Calculated properties

- Ba3InTe2O9 (P-3m1): r2SCAN resistivity times mean free path along worst axis 41.8 ×10⁻¹⁶ Ω m²
- Y7GeS5 (Cmcm): r2SCAN volume 22.5 Å³ per atom
- Ta2CaO6 (P-31m, No. 162): r2SCAN+SOC valence spin splitting 0.00 meV, valence spin splitting coefficient α 0.00 eV Å, conduction spin splitting 0.00 meV, conduction spin splitting coefficient α 0.00 eV Å
- Pd12Zr3Mg (P4/mmm, No. 123): r2SCAN electrons per atom (filled shells, Zr 4d) 2.8, band centre from the Fermi level (filled shells, Zr 4d) -3.15 eV, electrons per atom (filled shells, Pd 4d) 9.3, band centre from the Fermi level (filled shells, Pd 4d) -2.99 eV
- Nb2TaSi6 (C222, No. 21): r2SCAN elastic constant (C11) 373 GPa, elastic constant (C12) 71.0 GPa, elastic constant (C13) 86.6 GPa, elastic constant (C22) 375 GPa, elastic constant (C23) 84.0 GPa, elastic constant (C33) 476 GPa
- MgLa3O (Pm-3m, No. 221): r2SCAN+rVV10 plasma frequency 4.43 eV, rms Fermi velocity 5.32 ×10⁵ m/s, resistivity times mean free path 13.4 ×10⁻¹⁶ Ω m²
- K2MnSb2Se6 (C2/m): r2SCAN+rVV10 formation energy -0.71 eV per atom
- Tl2Li5 (R-3m, No. 166): r2SCAN absorption of a small sphere in water (400 to 700 nm) 32 μm²/μm³, absorption of a small sphere in water (700 to 1350 nm) 4.5 μm²/μm³